Calculated properties

When FrCdAuS2 (francium cadmium gold sulfide) in Cmme is calculated with r2SCAN+rVV10, the occupation n_4d per Cd atom is 10, the occupied Cd 4d band center relative to the valence band maximum is -8.00 eV, the occupation n_5d per Au atom is 9.6, the occupied Au 5d band center relative to the valence band maximum is -3.01 eV, the occupation n_3p per S atom is 5.1 and the occupied S 3p band center relative to the valence band maximum is -2.33 eV.

We ran r²SCAN on Ag5AuF4 in Cm and found that its dE_g/dP is -43.9 meV/GPa, its calculated volumetric deformation potential of the energy gap is 3.18 eV, its calculated V(∂Eg^dir/∂V) is 3.13 eV and its inverse volume compressibility is 72.3 GPa.

When TlCdI3 (thallium cadmium iodide) in Pnma is calculated with r2SCAN+rVV10, the average Tl Bader charge is 0.63 e, the average Cd Bader charge is 0.90 e and the average I Bader charge is -0.51 e.

We ran r²SCAN on ScTi2N2 (scandium titanium nitride) in Immm and found that its mean imaginary dielectric constant ε₂ due to interband transitions at wavelengths of 800 to 2500 nm is 20.

When YBeF5 (yttrium beryllium fluoride) in C2/c is calculated with r2SCAN shifted to the HSE06 gap, the threshold energy for direct absorption of 1 per micrometer is 10.24 eV, the calculated E_onset − Eg is 0.40 eV, the threshold energy for direct absorption of 10 per micrometer is 10.62 eV, the direct absorption coefficient at 589 nm is 0.00 per μm and the theoretical maximum power conversion efficiency of a 0.5 μm thick solar cell from direct absorption is 0.0 %.

When Pd5Ag2Au5 intermetallic in C2/m is calculated with r²SCAN, the principal EFG component Vzz at the Ag site is 0.50 ×10²¹ V/m² and the electric field gradient asymmetry η at the silver nucleus is 0.22.

When C8H2I3NO4Pb in P31 is calculated with r2SCAN+rVV10, the heat of formation is -0.33 eV/atom.

When Cs2 F5 Na1 O1 Ti1 in I4mm is calculated with HSE06, the calculated energy band gap is 5.94 eV.

We ran r²SCAN on MoFe4 in I4/m and found that its closest Fe–Fe contact distance is 2.49 Å and its Mo–Fe nearest-neighbor distance is 2.56 Å.

We ran HSE06 on Sr2Cu2US5 in C2/m and found that its calculated Eg (direct) is 1.78 eV.

When La2Cu4GaGe3 (lanthanum copper gallium germanide) in P-4m2 is calculated with r²SCAN, the average La Bader charge is 1.53 e, the average Cu Bader charge is -0.31 e, the average Ga Bader charge is -0.08 e and the average Ge Bader charge is -0.58 e.

When SrGaNbO5 in C2/c is calculated with r²SCAN, the mh* along [101] is 2.2 m_e, the hole effective mass mh* at 6° to the [10−1] axis is 2.9 m_e and the hole effective mass along the b axis is 8.3 m_e.